Sc3TiAl4 (space group P4/mmm) / r²SCAN / saturation magnetization: 0.069 T / spin polarisation P(E_F): -6 %
hexagonal Mn2BiTe (space group P-6m2, #187) / r²SCAN / imaginary part of the interband dielectric function at 0.5 eV: 11 / imaginary part of the interband dielectric function at 0.75 eV: 4.5 / imaginary part of the interband dielectric function at 1 eV: 6.2 / imaginary part of the interband dielectric function at 1.25 eV: 13 / imaginary part of the interband dielectric function at 1.5 eV: 24 / imaginary part of the interband dielectric function at 2 eV: 28
RhPoAt (space group C2/m) / r²SCAN+rVV10 / mean atomic volume: 29.8 Å³ per atom
monoclinic BaBON (space group P2_1/c, #14) / r²SCAN / electron effective mass along the b axis: 0.67 m_e / electron effective mass along the a axis: 0.72 m_e / conduction-band effective mass normal to the (001) plane: 1.8 m_e
trigonal CaGeIrO6 (space group P-31c, #163) / r²SCAN / effective mass of holes in the a–b plane: 2.7 m_e / m_h* along c: 3.5 m_e
tetragonal Pd2AlSn (space group P4/mmm, #123), 119Sn Mössbauer spectrum / r²SCAN / Sn IS vs. CaSnO3 or SnO2: 2.08 mm/s / Sn Mössbauer ΔE_Q: 0.49 mm/s / principal EFG component V_zz at the Sn site: -5.92 ×10²¹ V/m² / η_Q(Sn): 0.00
hexagonal VS (space group P-6m2, #187) / r²SCAN / imaginary part of the interband dielectric function at 0.5 eV: 37 / imaginary part of the interband dielectric function at 0.75 eV: 33 / imaginary part of the interband dielectric function at 1 eV: 31 / imaginary part of the interband dielectric function at 1.25 eV: 18 / imaginary part of the interband dielectric function at 1.5 eV: 17 / imaginary part of the interband dielectric function at 2 eV: 20
tetragonal VPt2Zn (space group P4/mmm, #123) / r²SCAN / volume-normalized absorption cross section of a small nanosphere in water (400–700 nm): 11 μm²/μm³ / volume-normalized absorption cross section of a small nanosphere in water (700–1350 nm): 4.0 μm²/μm³
tetragonal Nb2MnRh9 (space group P4/mmm, #123) / r²SCAN / saturation magnetization: 0.24 T / spin polarisation P(E_F): 24 %
trigonal Cs2SeF6 (space group P-3m1, #164) / r²SCAN / principal EFG component V_zz at the F site: 13.1 ×10²¹ V/m² / η_Q(F): 0.05
hexagonal Ca2NiGa3 (space group P6_3/mmc, #194) / r²SCAN / imaginary part of the interband dielectric function at 0.5 eV: 64 / imaginary part of the interband dielectric function at 0.75 eV: 30 / imaginary part of the interband dielectric function at 1 eV: 31 / imaginary part of the interband dielectric function at 1.25 eV: 33 / imaginary part of the interband dielectric function at 1.5 eV: 30 / imaginary part of the interband dielectric function at 2 eV: 20
tetragonal La2Zn3Ga5 (space group P-4m2, #115) / r²SCAN / L* (CIELAB colour): 83 / CIELAB red-green coordinate a*: 1 / b* (CIELAB color): 2 / C* value in CIELAB color space: 2
rhombohedral MgCu9In2 (space group R-3m, #166) / r²SCAN / d_NN(Cu–Cu): 2.45 angstrom / closest Cu–In contact distance: 2.82 angstrom / closest Mg–Cu contact distance: 2.86 angstrom
triclinic Cu3SeI (space group P1, #1) / r²SCAN+rVV10 shifted to the HSE06 gap / refractive index n at 15° from [100] (λ = 589 nm): 2.85 / index of refraction at 589 nm for light polarized 14° from the c-axis: 2.95 / principal refractive index at 589 nm approximately along b*: 3.38
monoclinic SrGaTcO5 (space group C2/c, #15) / HSE06 / calculated direct band gap: 1.26 eV
Mn13Al4Sb2Si2O28 (space group C2/m) / r²SCAN+U / electron density-of-states effective mass: 0.30 m_e / conduction band effective density of states N_c at 300 K: 4.2e+18 per cm³ / separation between the lowest conduction band and the next one of the same spin: 1.17 eV / energy distance to the bottom of the conduction band of opposite spin: 0.03 eV / hole effective mass m_h*: 27 m_e / hole density-of-states effective mass: 11 m_e
monoclinic Li2Co3MnO8 (space group C2/m, #12) / r²SCAN+U / hole effective mass at 9° from the normal to the bc plane: 2.0 m_e / m_h* along b: 2.7 m_e / m_h at 9° to [001]: 5.3 m_e
monoclinic KTlCd2Cl6 (space group C2/c, #15) / r²SCAN+rVV10 / mean atomic volume: 27.6 Å³ per atom
NiRu2Pt2 (space group I4/mmm) / r²SCAN / site-resolved magnetic moment (Ni): 0.95 Bohr magnetons / site-resolved magnetic moment (Ru): 0.04 Bohr magnetons / site-resolved magnetic moment (Pt): 0.18 Bohr magnetons
tetragonal La2RuIr3Ga4 (space group P-4m2, #115) / r²SCAN / plasma frequency ω_p: 3.29 eV / Fermi-surface rms average of v_F: 3.88 ×10⁵ m/s / ρ·λ: 18.6 ×10⁻¹⁶ Ω m² / smallest principal plasma frequency: 2.58 eV / largest principal plasma frequency: 3.60 eV / ρλ along the most favorable axis: 15.6 ×10⁻¹⁶ Ω m²
tetragonal Gd2ThMg (space group P4/mmm, #123) / r²SCAN / magnetic moment per atom: 0.00 Bohr magnetons per atom
rhombohedral Sc4Pd2Cu (space group R-3m, #166) / r²SCAN / wavelength of the reflectance dip: 460 nm / R_min at the reflectivity dip: 26 %
trigonal Pb2CdBr6 (space group P-3, #147) / r²SCAN+rVV10 shifted to the HSE06 gap / direct optical absorption onset E_onset at 1 μm⁻¹: 4.00 eV / calculated energy difference ΔE (absorption onset minus band gap): 0.06 eV / direct optical absorption onset E_onset at 10 μm⁻¹: 4.48 eV / direct optical absorption coefficient α at λ = 589 nm: 0.00 per μm / ideal solar cell efficiency η (thickness L = 0.5 μm, direct absorption): 0.0 %
monoclinic LaPdAu11 (space group C2/m, #12) / r²SCAN / ρ × λ (worst axis): 29.4 ×10⁻¹⁶ Ω m²